Task: estimate the DFT-LDA result for Mo2Re2S5TeSe2 (Pm) (+1.5% strain along [100], no Poisson relaxation).
Answer: electronic density of states near the Fermi level (within about 0.4 eV) 0.439 states/eV per atom

Task: estimate the r2SCAN meta-GGA result for Ti4Ru2Fe4Ir2Zn3Ga (Fmm2) (at p = 2 GPa) (remark: doubtful).
Answer: electronic density of states near the Fermi level (within about 0.4 eV) 0.653 states/eV per atom, spin polarisation of the electronic states near the Fermi level -43.65 % and largest local magnetic moment (spin contribution) 2.380 μ_B

Task: estimate the LAK result for TaVSi6C8 (Pm) (-3% uniaxial deformation along [100]).
Answer: electronic density of states near the Fermi level (within about 0.4 eV) 0.175 states/eV per atom, spin polarisation of the electronic states near the Fermi level 12.16 % and largest local magnetic moment (spin contribution) 0.865 μ_B

Q: What does HSE06 hybrid DFT give for TiCr2AlC2 (P63/mmc) (at p = 20 GPa)?
A: The electronic density of states near the Fermi level (within about 0.4 eV) is 0.342 states/eV per atom, the spin polarisation of the electronic states near the Fermi level is 20.48 % and the largest local magnetic moment (spin contribution) is 1.631 μ_B.

Q: What does SCAN give for Ba3Nb2TiO9 (P-3m1)?
A: The electronic density of states near the Fermi level (within about 0.4 eV) is 0.240 states/eV per atom.

Q: What does DFT (PBEsol) give for GaB5P6 (P3m1) (under biaxial strain of -1.5% in the (10-10) plane)?
A: The electronic density of states near the Fermi level (within about 0.4 eV) is 0.097 states/eV per atom, the E_strain is 6.834 meV/atom and the average in-plane stress (tensile positive) is -5.919 GPa.

Q: What does rMS-RPBEl give for V3SnO8 (P2)?
A: The electronic density of states near the Fermi level (within about 0.4 eV) is 0.249 states/eV per atom, the spin polarisation of the electronic states near the Fermi level is 99.61 % and the largest local magnetic moment (spin contribution) is 1.163 μ_B.

Task: estimate the DFT (PBEsol) result for Pd6CuAuIn2 (P-1) (under biaxial strain of -1.6% in the (001) plane).
Answer: electronic density of states near the Fermi level (within about 0.4 eV) 0.416 states/eV per atom, E_strain 7.780 meV/atom and average in-plane stress (tensile positive) -5.229 GPa

Q: What does HISS give for TiWS2Se2 (P-3m1) (under biaxial strain of +0.5% in the (0001) plane)?
A: The electronic density of states near the Fermi level (within about 0.4 eV) is 0.166 states/eV per atom.

Q: What does HSE06 hybrid DFT give for CaLa5S8 (I-4)?
A: The electronic density of states near the Fermi level (within about 0.4 eV) is 0.385 states/eV per atom, the isotropic shear modulus μ (Hill approximation) is 34.31 GPa, the Young's modulus (Voigt–Reuss–Hill average) is 88.79 GPa, the single-crystal elastic constant C11 is 129.2 GPa, the single-crystal elastic constant C12 is 28.63 GPa and the single-crystal elastic constant C13 is 50.94 GPa.

Q: What does AM05 give for In5AlP3Sb3 (Amm2)?
A: The electronic density of states near the Fermi level (within about 0.4 eV) is 0.382 states/eV per atom.

Task: estimate the HSE06 hybrid DFT result for AgCu2GaS4 (Pmn21) (-3% uniaxial strain along [001]).
Answer: electronic density of states near the Fermi level (within about 0.4 eV) 0.514 states/eV per atom

Task: estimate the BEEF-vdW result for Ti2Al3Co3 (R-3m) (remark: doubtful: the average over energy may be far from the value at the Fermi level itself, and can even change the other way).
Answer: electronic density of states near the Fermi level (within about 0.4 eV) 0.791 states/eV per atom

Q: What does rMGGAC give for NbW3S3Se5 (P3m1) (at p = 1 GPa)?
A: The electronic density of states near the Fermi level (within about 0.4 eV) is 0.207 states/eV per atom.

Q: What does DFT (PBEsol) give for Ca2Ni6Cu3Ag (Imm2) (+0.75% uniaxial deformation along [001])?
A: The electronic density of states near the Fermi level (within about 0.4 eV) is 1.002 states/eV per atom, the E_strain is 0.358 meV/atom and the uniaxial stress (tension positive) is 1.097 GPa.

Task: estimate the DFT (PBEsol) result for Au3AlSbP (P21/m).
Answer: electronic density of states near the Fermi level (within about 0.4 eV) 0.362 states/eV per atom